Calculated properties

* a-SiO$_2$ (4.1 OH/nm²), (cyclopentadienyl)tris(dimethylamido)hafnium adsorbed on a full inhibitor layer of butyl(dimethylamino)dimethylsilane (bound by SiMe2(nBu)(NMe2) + H* → SiC6H15* + C2H7N; 2.1 per nm²), less one molecule per cell,, 1.45 nm² cell, gas at 10 Pa: transition-state theory on r²SCAN+rVV10 (remark: not checked against measurements; one patch of a glass that a learned potential made; the slab has a lower form; with estimated vibrations) log10 of the equilibrium fractional coverage by the intact molecule, ignoring reactions (250 °C) -6.0
* amorphous Si$_3$N$_4$, surface groups: 4.3 NH$_2$/nm² + 4.3 NH/nm², tricarbonyl(trimethylenemethane)ruthenium adsorbed on a full inhibitor layer of dichlorodimethylsilane (bound by SiMe2Cl2 + H* → SiC2H6Cl* + HCl; 2.6 per nm²), less one molecule per cell,, 1.16 nm² cell, gas at 10 Pa: transition-state theory on HSE06-D3(BJ)//r²SCAN+rVV10 (remark: not checked against measurements; one patch of a glass that a learned potential made; the slab has a lower form; with estimated vibrations) log10 of the equilibrium fractional coverage by the intact molecule, ignoring reactions (250 °C) -8.5
* a-Al$_2$O$_3$ (7.2 OH/nm²), MoO2Cl2 adsorbed on a full inhibitor layer of benzotriazole (bound by benzotriazole + OH* → C6H4N3* + H2O; 3.6 per nm²), 1.11 nm² cell, gas at 10 Pa: transition-state theory on optB88-vdW//r²SCAN+rVV10 (remark: not checked against measurements; one patch of a glass that a learned potential made; the slab has a lower form; with estimated vibrations) log10 of the equilibrium fractional coverage by the intact molecule, ignoring reactions (400 °C) -8.9
* bare Mo(110), MoCl5 adsorbed on a full inhibitor layer of bis(dimethylamino)dimethylsilane (bound by SiMe2(NMe2)2 → SiC6H17N2* + ½ H2; 2.0 per nm²), 1.54 nm² cell, gas at 10 Pa: transition-state theory on optB88-vdW//r²SCAN+rVV10 (remark: not checked against measurements; the adsorbed precursor is ionized, so this holds only at about one per cell; with estimated vibrations) log10 of the equilibrium fractional coverage by the intact molecule, ignoring reactions (400 °C) 0.0
* clean (110) surface of tungsten, Mo(CO)6 adsorbed on a full inhibitor layer of thiophene (bound by thiophene → C4H4S*; 2.7 per nm²), less one molecule per cell,, 1.48 nm² cell, gas at 10 Pa: transition-state theory on rev-vdW-DF2//r²SCAN+rVV10 (remark: not checked against measurements; with estimated vibrations) log10 of the equilibrium fractional coverage by the intact molecule, ignoring reactions (250 °C) -8.9
* bare C54-TiSi2(001), MoCl5 adsorbed on a full inhibitor layer of acetic acid (bound by AcOH → C2H3O2* + H*; 3.2 per nm²), less one molecule per cell,, 1.57 nm² cell, gas at 10 Pa: transition-state theory on rev-vdW-DF2//r²SCAN+rVV10 (remark: not checked against measurements; the slab has a lower form; with estimated vibrations) log10 of the equilibrium fractional coverage by the intact molecule, ignoring reactions (400 °C) 0.0
* clean (0001) surface of ruthenium, bis(cyclopentadienyl)ruthenium adsorbed on a full inhibitor layer of ethanol (bound by EtOH → C2H5O* + ½ H2; 5.7 per nm²), less one molecule per cell,, 1.57 nm² cell, gas at 10 Pa: transition-state theory on r²SCAN+rVV10 (remark: not checked against measurements; with estimated vibrations) log10 of the equilibrium fractional coverage by the intact molecule, ignoring reactions (250 °C) -6.8
* clean TiN (100) facet, tricarbonyl(trimethylenemethane)ruthenium adsorbed on a full inhibitor layer of CF3COOH (bound by CF3COOH → C2O2F3* + ½ H2; 5.6 per nm²), 1.78 nm² cell, gas at 10 Pa: transition-state theory on rev-vdW-DF2//r²SCAN+rVV10 (remark: not checked against measurements; its electronic state is in doubt; with estimated vibrations) log10 of the equilibrium fractional coverage by the intact molecule, ignoring reactions (250 °C) -12.5
* clean (111) surface of copper, tetrakis(dimethylamido)hafnium adsorbed on a full inhibitor layer of pyrrole (bound by pyrrole → C4H4N* + ½ H2; 4.0 per nm²), less one molecule per cell,, 1.48 nm² cell, gas at 10 Pa: transition-state theory on rev-vdW-DF2//r²SCAN+rVV10 (remark: not checked against measurements; the inhibitors move aside, over an unknown barrier; with estimated vibrations) log10 of the equilibrium fractional coverage by the intact molecule, ignoring reactions (250 °C) -10.0
* Cu$_2$O(100) with 5.6 bridging OH per 100 Å² (model for the native oxide on copper), bis(cyclopentadienyl)cobalt adsorbed, 1.43 nm² cell, gas at 10 Pa: transition-state theory on r²SCAN+rVV10 (remark: not checked against measurements) log10 of the equilibrium fractional coverage by the intact molecule, ignoring reactions (250 °C) -6.1
* a-MoO$_3$ with 4.1 OH/nm² (Mo native oxide model), pyridine adsorbed, 1.46 nm² cell, gas at 10 Pa: transition-state theory on optB88-vdW//r²SCAN+rVV10 (remark: not checked against measurements; one patch of a glass that a learned potential made) log10 of the equilibrium fractional coverage by the intact molecule, ignoring reactions (250 °C) -4.8